Calculated properties

At the HSE06 on r2SCAN geometries level, an O atom (bonded to 4 In; to 3 In without the defect; 2.80 Å from the defect) at an O vacancy with one H 2.8 Å away (charge -1; as H on metal; the missing O was bonded to 3 In; the metals nearest to the vacant site are In at 1.4 Å, Zn at 2.0 Å, Zn at 2.4 Å, In at 2.5 Å and Zn at 3.2 Å) in amorphous In-Zn oxide (In:Zn = 2:1) (remark: such values missed their lab check; a learned potential made the glass; the structure isn't a minimum in HSE06; it may ionize in a larger cell; metals trap two of the electrons, and in HSE06 such forms are almost never as stable as charge +1) shows a nuclear quadrupole coupling constant C_Q of ¹⁷O of 3.35 MHz.
At the r²SCAN level, a Zr atom (bonded to 6 O at 2.07 to 2.53 Å and 1 H at 2.31 Å; bonded to the added H; 2.5 Å into the orthorhombic Hf0.5Zr0.5O2 from the electrode's outer plane that the polarization points away from) at interstitial H (1.5 Å into the orthorhombic Hf0.5Zr0.5O2 from the electrode's outer plane that the polarization points away from) in a stack of orthorhombic Hf0.5Zr0.5O2 between W(001) electrodes (remark: one small model of the interface) shows a topological (Bader) charge of Zr in the ground state of 2.39 e and an electron gain Δn at the core-hole site (bands within ~1 eV of EF) of 0.60.
According to HSE, chromium substituting for aluminum (Cr_Al) in 2H-aluminum nitride (charge -2, spin 5/2, about C3v symmetry, nucleus: Al with 4 N at 1.88 to 1.89 Å, 5.1 Å from the atom with the most spin) (remark: the isotropic part lacks core polarization) has a smallest-magnitude principal component of A(²⁷Al) of 2.29 MHz, a principal ²⁷Al hyperfine coupling of second-largest magnitude of 2.29 MHz and a largest-magnitude principal value of the ²⁷Al hyperfine tensor of 3.09 MHz.
At the r2SCAN on HSE06 geometries level, the carbon-gallium pair (C_Al–Ga_Al) in α-alumina [R-3c, rhombohedral] (charge 0, spin 1/2, about C1 symmetry, nucleus: O with 1 C at 1.39 Å and 3 Al at 1.97 to 2.18 Å, 1.39 Å from the atom with the most spin) (remark: this charge is never the stable one; in a test radical the isotropic part was over 25% off the all-electron value) shows an isotropic part of the ¹⁷O hyperfine tensor of -21.6 MHz and an electron–nuclear dipolar coupling constant T for ¹⁷O (A∥ = A_iso + 2T) of -13.7 MHz.